First-principles data

Pt2 S7 Se1 Zr2, free-standing 2D crystal by GGA-PBE (remark: doubtful: the cell and its end members may not have kept one structure) -> mixing energy relative to isostructural Pt4SeS7 and Zr4SeS7 sheets 69.85 meV atom⁻¹